DFT results

Formula, System, Theory, Remark, "q(EF = E_VBM), a-Si3N4 [e]", Most stable charge state when EF lies at the CBM of a-Si3N4 [e]
N vacancy near the interface of SiO2 on Si3N4 (model 2), "0.4 Å into the amorphous SiO2 from interface 2, at a site bonded to 3 Si", HISS, one site in one model; shallow levels aren't counted; includes a wider rearrangement of the stack; the defect moves or rebonds away from this site, 1, -1